DFT (r2SCAN) run on YSi2 in P6/mmm, +2.25% shear strain between [1-100] and [11-20] finished: mean distance to the closest neighbouring atom = 2.587 Å, smallest first-neighbour distance of yttrium = 3.059 Å, longest Y–X distance (X = first-shell neighbor) = 3.110 Å
DFT (r2SCAN) run on Nb₁₅Co in Cmmm, +1.6% uniaxial strain along [010], other dimensions held finished: mean distance to the closest neighbouring atom = 2.783 Å, smallest first-neighbour distance of niobium = 2.727 Å, longest Nb–X distance (X = first-shell neighbor) = 3.363 Å
DFT (PBEsol) run on In₄Sb in P-3m1, on the lattice of In4Bi finished: mean distance to the closest neighbouring atom = 3.289 Å, ⟨dNN⟩ (Sb site, 12-fold coordination) = 3.362 Å
r²SCAN+D3(BJ) run on Ga₅Al₃Se₇S in P3m1, +1.5% shear strain between [11-20] and [0001] finished: mean distance to the closest neighbouring atom = 2.434 Å, smallest first-neighbour distance of gallium = 2.373 Å, longest Ga–X distance (X = first-shell neighbor) = 2.481 Å
DFT (PBEsol) run on Na₂ZnBr₂I₂ in P1, on the lattice of Ag2ZnBr2I2 finished: mean distance to the closest neighbouring atom = 2.556 Å, ⟨dNN⟩ (Na site, 4-fold coordination) = 2.910 Å
DFT (r2SCAN) run on W₅Rh in P4/mmm, on the lattice of Cr5Rh finished: mean distance to the closest neighbouring atom = 2.574 Å, average distance from the W site to its first coordination shell = 2.693 Å
DFT (r2SCAN) run on Ti2Cr6C4AsP3 in Cm, on the lattice of Ti2V6C4AsP3 (remark: doubtful) finished: mean distance to the closest neighbouring atom = 2.153 Å, ⟨dNN⟩ (Cr site, 3-fold coordination) = 2.062 Å
DFT (PBEsol) run on Cu₂ZnGa₂S₅ in Cm, on the lattice of Cu2ZnIn2S5 finished: mean distance to the closest neighbouring atom = 2.336 Å, ⟨dNN⟩ (Ga site, 4-fold coordination) = 2.371 Å
DFT (r2SCAN) run on Mo₃GaC₂ in P6₃/mmc, on the lattice of Cr3GaC2 finished: mean distance to the closest neighbouring atom = 2.134 Å, average distance from the Mo site to its first coordination shell = 2.073 Å
DFT (r2SCAN) run on In₂NAs in R3m, on the lattice of In2NSb finished: mean distance to the closest neighbouring atom = 2.377 Å, ⟨dNN⟩ (As site, 4-fold coordination) = 2.698 Å
DFT (PBEsol) run on MnAuLi in I4mm, on the lattice of MnAuAg finished: mean distance to the closest neighbouring atom = 2.726 Å, ⟨dNN⟩ (Li site, 10-fold coordination) = 2.792 Å
DFT (r2SCAN) run on La₂Ru₃CoAl₄ in P-4m2, on the lattice of La2Ru3CoGa4 finished: mean distance to the closest neighbouring atom = 2.580 Å, ⟨dNN⟩ (Al site, 5-fold coordination) = 2.485 Å